NiCo2Rb2S4 in Fmmm, (110)-oriented surface, 4.9 Å thick film | HSE12s | ionization potential (IP): 3.4 eV
Zn2Ge3O8, thin film exposing the (100) face, thickness: approx. 10 Å, indexing: ordered cell, substitution: Cd for outermost Zn | LDA | ionization potential (IP): 5.2 eV
MgZnO2 in Pmma, (100) surface, 14.8 Å film | PBEsol | ionization potential (IP): 5.2 eV
β-lead dioxide in P4_2/mnm, (001)-oriented surface, 5.1 Å thick film | PBEsol | ionization potential (IP): 6.3 eV
Cd2MgSe2Te in P3m1, (11-20)-oriented surface, 8.7 Å thick film | PBEsol | ionization potential (IP): 5.7 eV
Mo2WS5Te in Cm, 2D sheet, 1-layer-thick film | HSE12s (remark: doubtful) | ionization potential (IP): 5.6 eV
PbSe2 in I4/mcm, (100) surface, 9.6 Å film | HISS+SOC | ionization potential (IP): 5.1 eV
GaCd2AgO4 in I-42m, (100)-oriented surface, 10.2 Å thick film | LDA | ionization potential (IP): 6.8 eV